Computed values

Formula & Space group & Case & Theory & Remark & Result \\
\hline
the reaction MoO2Br2* + H* → MoO2Br* + HBr* on Mo(110) & - & - & rev-vdW-DF2 & this method missed its lab check; only an estimate, as no saddle converged; the top lies below the separated reactants or products & activation energy E$_{a}$ (reference: reactants adsorbed separately) 2.07 eV \\
the gas-phase reaction Mg(thd)2 → Mg(thd) + thd & - & thd: 2,2,6,6-tetramethyl-3,5-heptanedionato & ωB97M(2)//PBE0-D3(BJ) & not checked against measurements & bond dissociation energy at 298 K (as an enthalpy) 526.6 kJ/mol \\
gas-phase dissociative electron attachment e⁻ + InMe(SMe) → In(SMe) + CH3⁻ & - & - & B2GP-PLYP-D3(BJ)//ωB97X-D3(BJ) & not checked against measurements & 0 K thermochemical limit for the reaction 0.82 eV \\
fluorinated α-Al2O3(0001), with 15.3 F per nm² & - & reaction Al* + 3 F* + CH4(g) → Al vacancy + AlF2(CH3)(g) + HF(g) at a top Al atom (originally bonded to 3 O and 3 F), 1.37 nm² cell & rev-vdW-DF2//r2SCAN+rVV10 & r2SCAN+rVV10 missed its lab check on which materials etch & overall ΔE per removed atom 5.68 eV \\
gas-phase reaction RhF3 + H2 → RhHF2 + HF & - & - & ωB97M-V//PBE0-D3(BJ) & not checked against measurements; unsure, as CCSD(T) disagrees & ΔH$_{rxn}$ at 298 K -94.2 kJ/mol; reaction free energy at 298 K and 1 bar -100 kJ/mol; reaction free energy at 500 K and 1 bar -103 kJ/mol; reaction free energy at 700 K and 1 bar -106 kJ/mol \\
InGaZnO$_{4}$ (amorphous, low density, 4.75 g/cm³) & - & In atom (bonded to 5 O at 2.05 to 2.29 Å), non-defective cell, melt-quench realization 4 & LAK on r2SCAN geometries & such values missed their lab check, which had only other elements; a learned potential made the glass & ¹¹⁵In quadrupole coupling C_Q (eQV_zz/h) 348 MHz \\
normal spinel magnesium aluminium oxide & - & B$_{Mg}$ center, Δμ$_{i}$ = 0 for all elements, relative to the elemental phases & r2SCAN with HSE06 band edges & not checked against measurements & ΔH$_{f}$ (E$_{F}$ = E$_{VBM}$ + E$_{g}$/2) 2.76 eV; most stable charge state with the Fermi level at midgap 1 e \\
β-Si3N4(0001) with 6.0 NH2 and 6.0 NH per nm² & - & reaction N-ZrCl3* + NH3 → N-ZrCl2(NH2)* + HCl (co-reactant's ligand exchange; following N-H* + ZrCl4 → N-ZrCl3* + HCl; the grafted Zr is bonded to one N and three NH2 of the surface), 1.50 nm² cell & r2SCAN+rVV10 & - & ΔE$_{ZPE}$ of adsorption, prior to reaction 0.07 eV; zero-point energy correction to the reaction energy from the separated reactants to the separated products -0.11 eV \\
uncovered (0001) face of ruthenium & - & O atom (bonded to C, and to Ru of the surface; accepting an H bond from O) of intact adsorbed hexafluoroacetylacetone (enol), coverage = 0.99/nm2 & r2SCAN ΔSCF on r2SCAN+rVV10 geometries & its lab check passed, but had no case like this & binding energy of the O 1s photoemission line (zero at the Fermi level, calibrated using one measured line) 530.46 eV \\
a-InGaZnO (In:Ga:Zn = 5:1:6) & - & O atom (bonded to 1 Ga and 3 Zn; 3.57 Å from the defect) at an O vacancy holding one H (charge -1; as H on metal; the missing O was bonded to 1 In and 3 Zn; nearest metals Zn at 1.6 Å, Zn at 1.8 Å, In at 2.0 Å, Zn at 2.2 Å and Zn at 3.1 Å) & HSE06 on r2SCAN geometries & such values missed their lab check; a learned potential made the glass; it may ionize in a larger cell; metals trap two of the electrons, and in HSE06 such forms are almost never as stable as charge +1 & ¹⁷O quadrupolar coupling constant C_Q -4.04 MHz \\
C$_{2}$H$_{2}$ adsorbate on dimerized Si$_{0.5}$Ge$_{0.5}$(100), 2×1 reconstruction, every dimer atom carrying exactly one H & - & molecular adsorption, coverage 0.82 nm⁻² & r2SCAN+rVV10 & one random arrangement of the alloy; at best metastable, as a reacted form is lower in r2SCAN+rVV10 & E$_{def}$,surf 0.01 eV; adsorbate contribution to the deformation energy 0.00 eV; interaction energy of the deformed adsorbate and surface -0.15 eV; change in nonlocal dispersion energy on adsorption -0.12 eV; ZPE change on adsorption 0.02 eV; top harmonic vibrational wavenumber of the adsorbate 3513 cm^-1 \\
clean Si0.25Ge0.75(001)-2×1 & - & band of the antisymmetric deformation of SiH3 bonded to Si (mixed with the scissor of SiH2 bonded to two Si; 3 modes per cell) at the reacting site after the step Si2H6(g) → Si2H5* + H* (at the two atoms of one dimer (bare Si and bare Si)), slab model with a cell area of 2.5 nm² & rev-vdW-DF2 & the product may have lower forms & intensity-weighted band center in the harmonic approximation 887 cm^-1 \\
methylated amorphous SiO2 (a model of SiOCH), with 2.8 Si-CH3 and 1.4 OH per nm² & - & inhibitor layer of HCOOH (bound by HCOOH + OH* → CHO2* + H2O), 1.45 nm² cell & ωB97M-V//r2SCAN+rVV10 & r2SCAN+rVV10 missed its lab check on layers' densities and losses; another form might fill its gaps; one patch of a glass that a learned potential made; the full layer is unfavourable at 200 °C and 100 Pa; the slab may have a lower form & saturation packing density, limited by available sites or by a loss of over 0.5 eV in energy gain relative to the first molecule 1.4 molecules per nm² \\
diamond cubic elemental silicon & - & Al$_{Si}$–B$_{Si}$ complex, charge -1, spin 1/2, about C3v symmetry, nucleus: Al with 1 B at 2.28 Å and 3 Si at 2.46 Å, part of the defect, 2.28 Å from the atom with the most spin & HSE06 & probably depends on the cell's size; the isotropic part lacks core polarization & principal ²⁷Al hyperfine coupling of smallest magnitude 2.66 MHz; principal ²⁷Al hyperfine coupling of second-largest magnitude 2.66 MHz; aluminum-27 A-tensor principal value with the largest magnitude 55.8 MHz \\
the gas-phase addition WO2Cl2 + HI → WO(OH)Cl2I & - & - & ωB97M-V//ωB97X-D3(BJ) & - & κ$_{Eck}$ at 100 °C for the highest-lying TS 2.6; κ$_{Eck}$ at 200 °C for the highest-lying TS 1.8; κ$_{Eck}$ at 300 °C for the highest-lying TS 1.5; κ$_{Eck}$ at 400 °C for the highest-lying TS 1.3 \\
a Si dangling bond (backed by two N and one O) near the interface of Si4O5N2 on Si(001) & - & 1.9 Å into the amorphous Si4O5N2 from interface 1, total charge 0, reaction: Si-H + NH3 → Si-NH2 + H2 & r²SCAN & one path at one site in one model; a route with other bond changes is lower; an end point may not be fully relaxed; more than one step, with one saddle converged; not checked against measurements & E(TS) w.r.t. isolated passivated site (q = 0) + gas-phase NH$_{3}$ 2.18 eV \\
Hf(OH)$_{3}$-OHf(OH)$_{3}$ cluster model of HfO$_{2}$ at the third transition state of hafnium–oxygen bond scission by HF$_{2}$⁻ in water & - & no further explicit waters, etchant at 1 mol/L, a path on which the metal first binds the new group; at this point: H transfer & ωB97M-V/SMD//B3LYP-D4 & - & Hf–O(leaving group) Wiberg bond index 0.67; IAO charge on the central Hf atom 1.93 e; IAO partial charge of the leaving oxygen atom -0.88 e \\
H-capped InP(001)-2×2 & - & reaction CH3(g) + H* → CH4(g) (abstraction by a radical) at a surface P atom, every dimer bearing a single H, lateral cell area of 1.39 nm² & transition-state theory on rev-vdW-DF2//r2SCAN+rVV10 & r2SCAN+rVV10 missed its lab check on barriers & base-10 logarithm of the per-site rate (s⁻¹, per free site) of barrier crossing from the gas at 1 Torr and 400 °C 4.9; base-10 logarithm of the per-site rate (s⁻¹, per free site) of barrier crossing from the gas at 1 Torr and 550 °C 4.9; base-10 logarithm of the per-site rate (s⁻¹, per free site) of barrier crossing from the gas at 1 Torr and 700 °C 4.8 \\
gas-phase DEA reaction SiBrI$_{2}$ + e⁻ → SiBrI + I⁻ & - & - & CCSD(T)//ωB97X-D3(BJ) & not checked against measurements & 0 K thermochemical limit for the reaction -1.53 eV \\
[TiOF(OH)$_{3}$]²⁻(aq) & - & distorted square-based pyramidal, singlet spin state & B3LYP-D4/C-PCM with no outer waters & - & d(Ti–F) 1.942 Å; Ti–O(oxo) bond distance 1.696 Å; minimum Ti–OH bond distance 1.972 Å; longest Ti–OH bond length 1.978 Å \\
Si-terminated PtSi(011) slab (axes b < a < c) carrying adsorbed CH$_{3}$OH & - & - & RPBE//rev-vdW-DF2 & the same calculation in rev-vdW-DF2 missed its lab check & adsorbate binding energy (negative = attractive) -0.25 eV; formation energy (gas-phase references: CH$_{4}$, H$_{2}$O, H$_{2}$) 1.04 eV \\
OH-covered wurtzite CoO(0001) (5.7 bridging OH/nm²) as a model for the native oxide on Co & - & reaction Ru(EtCp)2 → C14H17Ru* + H* (by C-H scission, and then H2O leaves to the gas; Ru(EtCp)2 = bis(ethylcyclopentadienyl)ruthenium) at a full inhibitor layer of aniline (bound by aniline + OH* → C6H6N* + H2O; 3.6 per nm²), less one molecule per cell,, 1.40 nm² slab cell, gas phase at 10 Pa & transition-state theory on rev-vdW-DF2//r2SCAN+rVV10 & not checked against measurements; an unconfirmed saddle; other bonds change too; the reference layer relaxed to a lower form; this method nearly closes the oxide's gap; with estimated vibrations & log10 of the backward rate constant (s⁻¹) at 250 °C 9.9 \\
gaseous RhCp(PMe3) & - & name: (cyclopentadienyl)(trimethylphosphine)rhodium & r2SCAN-D4//ωB97X-D3(BJ) & not checked against measurements; a ground state's spin is unsure & vertical IE 5.97 eV; IE_ad 5.67 eV; VEA 0.41 eV; adiabatic electron affinity EA_ad 0.78 eV \\
alpha-AlF3 & R-3c & C on Al's site & r²SCAN & the spin is unsure & μ_C in the PAW sphere at defect charge state q = -2 0.49 μ_B; μ_C in the PAW sphere at defect charge state q = -3 0.93 μ_B \\